Simulation summary

compound & symmetry & case & theory & remark & result & measured \\
\hline
AlB3N2P2 & P-6m2 & - & rev-vdW-DF2 & - & ρ 2.290 g/cm3; average nearest-neighbor distance ⟨d$_{NN}$⟩ 1.765 Å; cell parameter a 3.057 Å; average of the 3 shortest interatomic distances from the Al site 1.765 Å & - \\
In$_5$Al$_3$P$_8$ & R3m, #160 & R3m order with 25% unlike pairs & SevenNet-0 (machine-learned potential) & - & frequency of the lowest Γ-point optical mode (negative values denote imaginary frequencies) 29.58 cm-1 & - \\
yttrium niobate & P4/nbm, #125 & - & MACE-MPA-0 (machine-learned potential) & - & heat of formation -3.25 eV per atom & - \\
SiGeO$_4$ & Cmmm, #65 & - & HSE06@PBE & - & calculated lowest direct bandgap 5.373 eV & - \\
SrAl$_2$PbO$_6$ & I$\bar{4}$2m, #121 & - & MS2 & doubtful: it includes the strain energy of another functional's geometry & heat of formation -2.36 eV per atom & - \\
gallium selenide & - & two-dimensional crystal & PBEsol & - & calculated lowest direct bandgap 2.207 eV & - \\
GeSi$_2$O$_6$ & C222, #21 & - & PET-OMat-S (machine-learned potential) & - & mean atomic volume 14.9 A^3/atom & - \\
Mo$_2$GaC MAX phase & P6$_3$/mmc, #194 & -2.4% uniaxial strain along [1-100], other dimensions held & PBEsol & - & DOS near E$_F$ (about ±0.2 eV) 0.534 states/eV per atom; total energy per atom referenced to zero strain 7.645 meV atom⁻¹; tension-positive uniaxial stress -8.006 GPa & - \\
TaVN$_2$ & P$\bar{6}$m2, #187 & - & r2SCAN+SOC & - & calculated energy gap 0.00 eV & - \\
lead nickel tungstate & Fm$\bar{3}$m, #225 & -1% uniaxial strain along [001] & r2SCAN & - & maximum atom-resolved spin moment 1.699 μ_B; total energy per atom referenced to zero strain 0.716 meV atom⁻¹; tension-positive uniaxial stress -1.687 GPa & - \\
10H-silicon carbide & P3m1, #156 & +3.6% biaxial strain in the (0001) plane, other dimensions held & GFN1-xTB (tight binding) & - & calculated energy gap 2.26 eV & unstrained SiC (2H, P63mc): band gap 3.33 eV \\
Ti2GeO6 & C222 & - & revPBE & - & hole effective mass m$_h$* harmonically averaged over directions 2.342 m_e & - \\
PtPdNi$_2$ & R3m, #160 & - & PBEsol & - & ρ 13.51 g/cm3; average nearest-neighbor distance ⟨d$_{NN}$⟩ 2.503 Å; cell parameter a 2.657 Å; cell length c 25.26 Å; average of the 12 shortest interatomic distances from the Pt site 2.686 Å & - \\
Pd5PtGeSi2 & Amm2 & - & BLYP & - & mean atomic volume 16.2 A^3/atom & - \\
PbGeO$_2$ & P4/nmm, #129 & - & LDA & - & calculated lowest direct bandgap 1.475 eV & - \\
Ga$_5$AlP$_6$ & Pm, #6 & +1.5% biaxial strain in the (001) plane & PBEsol & doubtful & average electron effective mass 0.19 m_e & - \\